{"compound": "AgCd2GaS4", "space_group": "#31", "system": "substitutional Eu on the Cd site (EuCd), at the allowed chemical potentials that minimize its formation energy", "method": "r2SCAN with HSE06 band edges", "midgap formation energy [eV]": 0.94}
{"compound": "ε-Ag2V4O11", "space_group": "#12", "system": "substitutional Si on the vanadium site (Si_V), 4i site at (0.37, 0, 0.58)", "method": "HSE06", "double donor level (+/2+) above E_v [eV]": 0.20, "double donor level (+/2+) below E_c [eV]": 1.69, "transition level (-/+) above E_v [eV]": 1.00, "transition level (-/+) below E_c [eV]": 0.89}
{"compound": "baddeleyite (ZrO2)", "system": "Ga–Nb defect pair (GaZr–NbZr)", "method": "HSE06", "remark": "shallow levels aren't counted", "most negative stable charge state [e]": -2}
{"compound": "NbRh", "space_group": "#51", "system": "(001) face, top layer Rh, then Nb", "method": "r2SCAN", "surface formation energy [J/m2]": 2.0}
{"compound": "InAl3Sb4", "space_group": "P-43m", "system": "Sb on In's site", "method": "HSE06", "remark": "further charges may be stable", "double donor level (+/2+) above E_v [eV]": 0.58, "double donor level (+/2+) below E_c [eV]": 0.93, "donor level (0/+) above E_v [eV]": 0.95, "donor ionization energy (0/+) [eV]": 0.56}
{"compound": "ZnMn4O8", "space_group": "#166", "system": "(0001) face, top layer a half layer of Zn, then 4 O", "method": "r2SCAN", "surface formation energy [J/m2]": 0.7}
{"compound": "Nb2PdSe6", "space_group": "C2/m", "system": "(20-1) surface, ending in Se over 2 Se", "method": "r2SCAN+rVV10", "surface formation energy [J/m2]": 0.2}
{"compound": "B6C", "space_group": "#166", "system": "neutral B vacancy (VB), Wyckoff site 18h, x = 0.11, y = 0.89, z = 0.39, boron-rich growth", "method": "r2SCAN", "defect formation energy [eV]": 3.6}
{"compound": "bixbyite In2O3", "space_group": "#206", "system": "Hf–H defect pair (Hf_In–H_i)", "method": "r2SCAN", "pairing energy for Hf_In (q = +1) + H_i (q = +1) → (Hf_In–H_i) (q = +2) (energy released on pairing) [eV]": -0.33}
{"compound": "BeGeN2", "space_group": "#33", "system": "substitutional C on the N site (CN), 4a site at x = 0.09, y = 0.63, z = 0.39, in equilibrium with the competing phases the host would decompose into", "method": "r2SCAN with HSE06 band edges", "midgap formation energy [eV]": 2.30}
{"compound": "tetragonal YNbO4", "space_group": "#88", "system": "substitutional Mg on the Y site (MgY)", "method": "r2SCAN with HSE06 band edges", "double donor level (+/2+) above E_v [eV]": 0.85, "double donor level (+/2+) below E_c [eV]": 4.61, "transition level (-/+) above E_v [eV]": 1.10, "transition level (-/+) below E_c [eV]": 4.35}
{"compound": "YScCu2As4", "space_group": "#99", "system": "(100) face, top layer ScCuAs2, then YCuAs2", "method": "r2SCAN", "electron work function [eV]": 4.5}
{"compound": "Sr3Si4P6", "space_group": "#11", "system": "(001) face, top layer 2 P, then Sr", "method": "r2SCAN", "directionally averaged tensile surface stress [N/m]": 1.0}
{"compound": "La3AlTiS7", "space_group": "#173", "system": "(10-10) face, top layer S, then S and La, from the bulk band edges", "method": "r2SCAN", "electron affinity (EA) [eV]": 4.0}
{"compound": "Cu2InAlSe4", "space_group": "#121", "system": "substitutional Mg on the Cu site (MgCu), at the allowed chemical potentials that minimize its formation energy", "method": "r2SCAN with HSE06 band edges", "defect formation energy ΔH_D,q (q = +1, E_F = E_V) [eV]": -0.33, "defect formation energy ΔH_D,q (q = 0, E_F = E_V) [eV]": 0.84}
{"compound": "zinc-blende AlAs", "system": "migration of the Ta interstitial, +2 charge state, unpaired electrons: 3", "method": "HSE06", "remark": "If the spin changes on the way, to 1 unpaired electrons, the barrier in r2SCAN could be as low as 2.27 eV; If the spin changes on the way, to 1 unpaired electrons, the barrier in HSE06 could be as low as 2.34 eV", "migration barrier in all three dimensions [eV]": 2.54}